Simulation summary

Within PBEsol ΔSCF on r2SCAN+rVV10 geometries, a Si atom (in C5H16NSi2; bonded to N and 3 C) of reacted SiMe3(NHSiMe3) (split into C5H16NSi2 (on W) and CH3 (on W)) on bare W(110) surface (adsorbed at an areal density of 0.88/nm²) (remark: its lab check passed, but had no case like this; other products may be lower) is found to have a core-level Si 2p3/2 binding energy (from the Fermi level, calibrated to one measured line) of 100.97 eV. Within DFT-r2SCAN, Mn on the Si site ($\mathrm{Mn_{Si}}$) in orthorhombic disilicon dinitride oxide (Cmc2$_1$) (ground-state configuration in each charge state) (remark: not checked against measurements) is found to have a relaxation volume (charge 0) of 4.1 Å³. Within rev-vdW-DF2//r2SCAN+rVV10, the reaction SiH2Cl2(g) → SiHCl2* + H* (dissociative adsorption) at neighbouring atoms of two dimers in one row (bare Si and bare Si) on otherwise H-covered Si(001)-2×1 (2.36 nm² cell) (remark: r2SCAN+rVV10 missed its lab check on barriers; a barrierless path may exist) is found to have an activation barrier (from the adsorbed state) of 0.02 eV, a transition-state energy (relative to the separated reactants) of -0.45 eV, a reverse barrier of 2.13 eV and an overall barrier (largest rise from any state to a later one) of 0.02 eV. Within HSE06 on r2SCAN geometries, an O atom (bonded to 1 In and 3 Zn; 3.86 Å from the defect) at interstitial H (charge +1; as a hydroxyl; nearest metals Zn at 2.5 Å, Zn at 2.5 Å, Zn at 2.5 Å, Zn at 2.6 Å and Zn at 2.7 Å) in a-InZnO (In:Zn = 1:3) (remark: such values missed their lab check; a learned potential made the glass) is found to have a quadrupole coupling C_Q of ¹⁷O of -1.60 MHz. Within r2SCAN+rVV10//rev-vdW-DF2, the reaction 21/13 Al3Ta(s) + Al(C2H5)3(g) → 19/13 Al4C3(s) + 21/13 TaC(s) + 15/2 H2(g) (remark: this method missed its lab check, putting depositions too far uphill) is found to have an electronic reaction energy of -0.19 eV, a reaction free energy with each gas at 1 bar (200 °C) of -4.88 eV, a reaction free energy with each gas at 1 bar (300 °C) of -5.53 eV and a reaction free energy with each gas at 1 bar (400 °C) of -6.19 eV. The band of the Si-F stretch of F bonded to Si (mixed with the Si-N stretch of NH bonded to two Si; motion of the slab's own bonds; the higher in wavenumber of 2 such; 2 modes per cell) on amorphous Si3N4 with 4.3 F and 4.3 NH per nm² (1.2 nm² cell) was studied in r2SCAN+rVV10 (remark: such values missed their lab check in r2SCAN+rVV10; one small patch, and a learned potential made the glass), where its harmonic wavenumber (intensity-weighted mean) equals 935 cm-1 and its harmonic wavenumber with D in place of H equals 904 cm-1. Interstitial Al in MgO (Fm-3m) (in the lowest form on its migration path) was studied in DFT-PBEsol (remark: not checked against measurements), where its relaxation volume (charge +3, Fermi level at the valence band top) equals 29.0 Å³ and its relaxation volume (charge +3, Fermi level at the conduction band bottom) equals 58.3 Å³. Ga on Si's site in 3C-SiC (F-43m) (charge -1, no free-carrier scattering) was studied in r2SCAN + T-matrix and Boltzmann transport (remark: this method missed its lab check on dopants that give free carriers; the defect's scattering is probably a little low; may not be converged in the phonon mesh), where its threshold defect concentration (lowering the lattice thermal conductivity at 300 K by 10%) equals 4.2e+18 cm⁻³ and its threshold defect concentration (lowering the lattice thermal conductivity at 300 K by 50%) equals 1e+20 cm⁻³. an extra H atom at an interstitial site in an amorphous HfO$_2$ stack between TiN(001) electrodes, O-enriched by 5.2 per nm² (2.4 Å from the outermost electrode layer at interface 1, areal density 8.6×10¹³ cm⁻²) was studied in DFT-r2SCAN (remark: one site in one model; not checked against measurements), where its formation energy at the electrode's Fermi level (against H2 molecules) equals -0.38 eV. Within r2SCAN+rVV10, Cu at the coincidence interface of Ru(0001) with two sheets of graphene (area per solute 0.82 nm², commensurate at 13:16 surface cells, twist angle of 13.9°, in-plane strains of -1% and -1% in the graphene) (remark: not checked against measurements; an idealized interface, with no sites tried inside the graphene) is found to have a segregation energy from a substitutional site in bulk Ru (negative if bound) (most stable site) of -1.01 eV. gaseous BrF4 (name: bromine tetrafluoride) was studied in binary-encounter-Bethe (BEB) theory on Hartree-Fock orbitals with an ωB97M-V threshold (remark: not checked against measurements), where its peak total electron-impact ionization cross section equals 6.72 Å² and its electron energy at the peak of the ionization cross section equals 119 eV. The etch step *YF2 + *O + HF(g) + H2O(g) → *YF2-F + *O-H + H2O(g) (HF splitting its H-F bond over YF2 and O, with H2O as the proton's relay) on fluorinated bixbyite Y2O3(111), with 3.1 bridging F per nm² (surface area of 1.94 nm² per cell) was studied in r2SCAN+rVV10 (remark: not checked against measurements), where its co-adsorption energy of both molecules before reaction (negative if bound) equals -2.04 eV, its reaction energy (from the separated reactants to the separated products) equals -1.67 eV, its reaction energy (from the separated reactants to the separated products, at the best site found) equals -1.78 eV, its reaction energy (from the separated reactants to the adsorbed products, before desorption) equals -2.82 eV and its desorption energy of the gaseous product equals 1.15 eV. the isolated neutral Be–Re diatomic system (lowest state found, impact parameter b = 0, vs. E$_{cm}$) was studied in scalar-relativistic MP2 (remark: not checked against measurements), where its distance of closest approach (at 300 eV) equals 0.580 Å, its distance of closest approach (at 1000 eV) equals 0.3876 Å and its distance of closest approach (at 3000 eV) equals 0.2481 Å. the cleavage of adsorbed C$_2$H$_4$ into 2 surface-bound CH$_2$ fragments on the silicon-terminated (011) surface of IrSi (unit cell with b < a < c) was studied in rev-vdW-DF2 (remark: this method missed its lab check), where its activation barrier from the adsorbed reactant equals 1.50 eV and its energy of the transition state relative to the gas-phase reactant equals 0.34 eV. An H atom (of a hydroxyl; nearest O at 0.967 and 2.64 Å; its O has Zn at 2.00 Å (which has 4 O), Zn at 2.04 Å (4 O), In at 2.39 Å (6 O); H at 2.10 Å) at an O vacancy holding two H (charge +2; as one H on metal and a hydroxyl; the missing O was bonded to 2 In and 2 Zn; nearest metals In at 2.0 Å, Zn at 2.5 Å, In at 2.8 Å, Zn at 3.1 Å and Zn at 3.5 Å) in amorphous indium gallium zinc oxide with an atomic ratio of In:Ga:Zn = 1:1:2 was studied in DFT-r2SCAN (remark: such values missed their lab check, which had only other elements; a learned potential made the glass), where its quadrupole coupling C_Q of ²H equals 0.299 MHz and its field-gradient asymmetry η equals 0.03. Within DFT (LDA), wurtzite-phase AlN in which 2.08% vacancies on the cation sublattice are compensated by 2.08% vacancies on the nitrogen sublattice (fully relaxed Al$_{47}$N$_{47}$ supercell) (remark: the same calculation in r2SCAN+rVV10 missed its lab check) is found to have an electromechanical coupling kt² of 8.6 %. a regular As-As bond near the interface of Al2O3 on As-terminated In0.5Ga0.5As(001) (1.2 Å into the In0.5Ga0.5As from interface 1, the upper As-terminated (001) face of In0.5Ga0.5As against Al2O3) was studied in DFT-r2SCAN (remark: one site in one model; one charge is only metastable; the same calculation in HSE06 missed its lab check), where its transition level above valence band of In0.5Ga0.5As (+1/0) equals -0.34 eV. A C atom (in C14H17Ru; bonded to 2 H and 2 C; one of 2 alike) of the adsorbed product of the step Ru(EtCp)2 → C14H17Ru* + H* (Ru(EtCp)2 dissociates at a C-H bond of an ethyl's CH3) on O-precovered Ru(0001) (0.25 ML, hcp sites, 2×2) (adsorbed at an areal density of 0.99/nm²) was studied in RPBE ΔSCF on r2SCAN+rVV10 geometries (remark: not checked against measurements; the product may have lower forms), where its core-level C 1s binding-energy shift (relative to C bonded to 2 H and 2 C in gaseous Ru(EtCp)2, after adding the adsorbate-free surface's work function) equals -0.55 eV. Within DFT (LDA), monoclinic (P21/c) ZrO2 with Sc on 6.25% of the cation sites and compensating vacancies on 1.56% of the O sites (clamped to the polar phase's (001) plane at +1% biaxial strain, in its own lowest orientation, one quasi-random Zr30Sc2O63 cell) (remark: not checked against measurements) is found to have an energy relative to the polar Pca21 film of -40.7 meV per formula unit. A free-standing [100] NW (diameter 1.5 nm) of orthorhombic nickel monosilicide (Pnma) (wire stoichiometry Ni$_{38}$Si$_{38}$, 76 atoms in the 1D unit cell) was studied in DFT-r2SCAN, where its mean change in bond length on relaxing from the ideal cut equals -1.1 % and its largest distance between nuclei across the wire equals 15.0 Å. H on O's site in HfZrO4 (P-1) (an ordered alloy, on the 2i site with 1 Hf + 2 Zr + 1 O neighbours at a mean 2.20 Å) was studied in DFT-HSE06 (remark: the carriers may be the host's own; a charge may not be stable; the host's gap may be too narrow; this method missed its lab check), where its transition level above valence band (+1/0) equals 5.12 eV, its transition level below conduction band (+1/0) equals 0.33 eV, its transition level above valence band (0/-1) equals 5.21 eV and its transition level below conduction band (0/-1) equals 0.24 eV. The reaction O-H* + O-SiH2(NEt2)* → (O)2SiH2* + HNEt2 (later ligand exchange; following O-H* + SiH2(NEt2)2 → O-SiH2(NEt2)* + HNEt2; the grafted Si is bonded to one O of the surface) on amorphous SiO$_2$ surface bearing 4.1 OH groups per nm² (A = 1.45 nm² per surface cell) was studied in r2SCAN+rVV10 (remark: one patch of a glass that a learned potential made), where its Bader charge of the reacting O atom at the transition state equals -1.59 e, its Bader charge of the reacting H atom at the transition state equals 0.54 e, its Bader charge of the reacting Si atom at the transition state equals 3.05 e and its Bader charge of the reacting N atom at the transition state equals -1.41 e. polar orthorhombic (Pca21) Hf0.5Zr0.5O2 with Y on 12.5% of the cation sites and compensating vacancies on 3.12% of the O sites (stress-free, one quasi-random Hf14Zr14Y4O62 cell, uniform polarization reversal with oxygen crossing the cation planes, through Pbcm) was studied in r2SCAN+rVV10 (remark: this method missed its lab check; real films switch at far lower fields), where its intrinsic coercive field from the path's steepest slope (forward) equals 21.2 MV/cm and its intrinsic coercive field from the path's steepest slope (backward) equals 29.3 MV/cm. Within DFT-r2SCAN, polar orthorhombic (Pca21) Hf0.5Zr0.5O2 with Gd on 3.12% of the cation sites, Sc on 3.12% of the cation sites and compensating vacancies on 1.56% of the O sites (stress-free, one quasi-random Hf15Zr15GdScO63 cell) (remark: not checked against measurements) is found to have a mean optical permittivity of 4.83. H$_3$PO$_4$-assisted hydrolysis of the Si–O bond in the silicon oxynitride cluster model Si(NH$_2$)$_3$-OSiH$_3$ in aqueous solution (associative pathway, 3 additional explicit waters, etchant concentration 1 mol/L) was studied in ωB97M-V/C-PCM//B3LYP-D4 (remark: this method missed its lab check), where its Gibbs energy of the fourth intermediate relative to the separated reactants (adduct, 25 °C) equals -23.4 kJ/mol, its Gibbs energy of the fifth transition state relative to the separated reactants (Si-O forms and H transfer, 25 °C) equals 3.7 kJ/mol, its Gibbs energy of the fifth intermediate relative to the separated reactants (adduct, 25 °C) equals -69.8 kJ/mol, its Gibbs energy of the sixth transition state relative to the separated reactants (Si-O breaks and H transfer, 25 °C) equals 9.3 kJ/mol and its Gibbs energy of the product complex relative to the separated reactants (25 °C) equals -22.6 kJ/mol. the gas-phase dissociative ionization e⁻ + GeEt3Cl → GeEt3⁺ + Cl + 2 e⁻ was studied in r2SCAN-D4//ωB97X-D3(BJ) (remark: not checked against measurements), where its thermochemical threshold energy at 0 K equals 10.59 eV. Within PBEsol + transition-state theory with r2SCAN vibrations, the Si adatom on Rh-terminated Pnma Rh2Si(100) (bulk-truncated surface, most stable termination) (remark: the same calculation in r2SCAN missed its lab check on pure metals' adatoms) is found to have a log10 of the defect's own diffusion coefficient in cm²/s at 300 °C (across [010]) of -13.4, a log10 of the surface mass-transport diffusivity δD in cm³/s at 100 °C (across [010], stoichiometric crystal) of -44.9, a log10 of the surface mass-transport diffusivity δD in cm³/s at 300 °C (across [010], stoichiometric crystal) of -32.2 and a log10 of the surface mass-transport diffusivity δD in cm³/s at 400 °C (across [010], stoichiometric crystal) of -28.7. Within DD-PBE0 on r2SCAN+rVV10 geometries, rutile-type TiO$_2$ with 2 substitutional Lu on the Ti sublattice and 1 vacancy on the O sublattice per 12-formula-unit cell (unstressed, most stable arrangement identified, Pm space group) (remark: not checked against measurements; the rutile cell can't hold a distortion that may lower it; 4f levels left out) is found to have a calculated band gap of 3.49 eV. Within r2SCAN molecular dynamics, a primary knock-on oxygen atom in hafnium oxide (monoclinic baddeleyite structure, axes a < b < c, β = 99°, bonded to 3 Hf, 192-atom cell at 0 K, kicked about 3° off the line of one of its bonds, away from that neighbour, 33° from pointing at a bonded neighbour, 112° from the c axis, on a line that passes 1.0 Å from the O atom 2.3 Å ahead, one trajectory after a recoil of 29.7 eV) is found to have a potential energy over the perfect crystal's (at 312.86 fs) of 13.10 eV and a potential energy over the perfect crystal's (at 470.36 fs) of 11.44 eV. the reaction [Ru(NO$_3$)(H$_2$O)$_5$]⁺(aq) ⇌ [Ru(NO$_3$)(OH)(H$_2$O)$_4$](aq) + H⁺(aq) (ligand, in any protonation state: nitrate) was studied in ωB97M-V/SMD//B3LYP-D4 with 12 explicit outer waters (remark: this method missed its lab check; the method's mean absolute error on like measurements is 1.6 log units), where its pKa at 25 °C equals 9.9 and its standard Gibbs energy of reaction at 25 °C equals 56.5 kJ/mol. Within ωB97X-D3(BJ), gaseous POBr3⁻ (doublet, anion of: tribromooxophosphorus) is found to have a lowest Hirshfeld spin population on one Br atom of 0.19 and a highest Hirshfeld spin population on one Br atom of 0.28. The reaction PH3(g) → PH2* + H* (dissociative adsorption; PH2 goes to the Si atom and H to the Sn atom) at the two atoms of one dimer (bare Si and bare Sn) on clean Si(001)-(2×1) (A = 2.36 nm² per surface cell) was studied in RPBE//r2SCAN+rVV10 (remark: not checked against measurements), where its adsorption energy before reaction (negative if bound) equals -0.80 eV, its reaction energy (from the separated reactants to the product) equals -0.88 eV and its reaction energy (from the separated reactants to the product, at the best site found) equals -1.09 eV.